Within HSE06 hybrid DFT, Zn in place of Si near the interface of amorphous SiO₂ atop amorphous InGaZnO₄ in model 2 (layer: amorphous SiO₂, distance from interface 2: 0.9 Å, bonded atoms: 4 O) (remark: one site in one model; includes a wider rearrangement of the stack; not converged with the cell's size; this method missed its lab check; includes rebonding) is found to have a vertical charge transition level above the VBM of amorphous InGaZnO₄ (charge -1 → -2) of 2.67 eV, a lattice relaxation energy following the vertical -1 → -2 transition of 1.54 eV, a vertical charge transition level above the VBM of amorphous InGaZnO₄ (charge -2 → -1) of 0.26 eV, a lattice relaxation energy following the vertical -2 → -1 transition of 0.87 eV and an offset ΔQ of the potential energy minima in the configuration coordinate diagram, -1/-2 of 6.4 amu^½ Å.